Computed values

RPBE run on a 4-atom Ir cluster on bare TaC(100), lowest form found, unreacted with the surface (remark: the same calculation in r2SCAN+rVV10 missed its lab check) finished: average adatom–adatom binding energy per atom of the cluster, isolated-adatom reference (positive = attractive) = 0.62 eV, single-atom removal energy, referenced to an isolated adatom on the surface = 0.73 eV, energy per metal atom referenced to the bulk phase of the metal = 0.92 eV, average binding energy per atom of the supported cluster, free-atom reference (positive = bound) = 5.61 eV, energy to split into supported clusters of 2 and 2 atoms = 0.78 eV
ωB97M-V//ωB97X-D3(BJ) run on gas-phase dissociation TaCl4(O2CH)⁺ → TaCl4 + O2CH⁺ (rearranged) (remark: not checked against measurements) finished: dissociation energy at 0 K = 1.41 eV
r²SCAN on r²SCAN+rVV10 geometries run on bare (0001) surface of α-Al2O3, Zr atom (bonded to 4 Cl, and to 3 O of the surface) of intact adsorbed ZrCl4, coverage 0.73 per nm² finished: net Bader charge of the zirconium atom in the ground state = 2.49 e
PBEsol (partly with r²SCAN force constants) + T-matrix and Boltzmann transport run on wurtzite AlN [P6_3mc, No. 186], Fe-on-Al substitution, charge +1, 4 unpaired electrons, no free-carrier scattering, 1e20 defects/cm³ (remark: the same calculation in r2SCAN missed its lab check on dopants that give free carriers; leaves out scattering by the defect's spin or reorientation; the force constants are rough; sensitive to a small gap between the defect's levels) finished: average defect scattering rate of 2 THz phonons from mass contrast alone = 0.17 ns⁻¹, average defect scattering rate of 3 THz phonons from mass contrast alone = 1.1 ns⁻¹, average defect scattering rate of 4 THz phonons from mass contrast alone = 4.7 ns⁻¹, average defect scattering rate of 6 THz phonons from mass contrast alone = 69 ns⁻¹, average defect scattering rate of 8 THz phonons from mass contrast alone = 47 ns⁻¹, average defect scattering rate of 12 THz phonons from mass contrast alone = 37 ns⁻¹
ωB97M-V/SMD//B3LYP-D4 with 12 explicit outer waters run on the aqueous half-reaction [Cu(OH)4]⁻ + e⁻ ⇌ [Cu(OH)4]²⁻ (remark: the method's mean absolute error on like measurements is 0.19 V) finished: E° vs SHE = 1.34 V
r²SCAN+rVV10 run on HCl on low-cristobalite SiO2(101) with OSiMe3 and OH densities of 2.4 and 2.4 per nm², respectively, coverage 0.61 per nm², intact (remark: distant slab atoms move, so it may depend on the cell's size; one of several forms of this termination) finished: d_min(H···O) for Cl-H···O hydrogen bonds donated by the adsorbate = 1.70 Å, largest-magnitude change in Cl-H bond length on adsorption (signed) = 0.040 Å
LAK ΔSCF on r²SCAN geometries run on amorphous indium-gallium oxide (3:1 In:Ga), O atom (neighbours In at 2.13 Å (which has 6 O), In at 2.17 Å (6 O), In at 2.26 Å (6 O), In at 2.39 Å (5 O); 3.6 Å from the defect) at interstitial H (charge -1; as H on metal; nearest metals In at 1.9 Å, In at 2.0 Å, Ga at 3.0 Å, In at 3.1 Å and In at 3.4 Å) (remark: not checked against measurements; a learned potential made the glass; usually not the lowest form at this charge; includes a lasting rearrangement of the glass; without the cell's charged background, about 0.2 eV higher per unit of positive charge) finished: O 1s binding energy relative to the average for oxygen in the defect-free film = -0.18 eV
LAK on r²SCAN geometries run on amorphous phase of In-Ga-Zn-O with 5:1:3 cation stoichiometry, O atom (bonded to 3 In and 1 Ga at 1.86 to 2.39 Å), defect-free, quenched sample 2 (remark: such values missed their lab check; a learned potential made the glass; the sign means little, as η is near 1) finished: NQCC C_Q for ¹⁷O = -1.60 MHz